1. La2ScAlO6 (P-6m2): PBE mh* (harmonic average over directions) 2.292 mₑ
2. colquiriite lithium calcium aluminium fluoride, (0001) biaxial strain, ε = -1%: PBE (remark: doubtful) mh* (harmonic average over directions) 8.751 mₑ